DFT results

1. tetragonal Ca1 In5 Ir1(112) in P4/mmm: RPBE (remark: on (112), next to Ir) RPBE dissociative adsorption energy of CH4 (adjacent fragments) 1.00 eV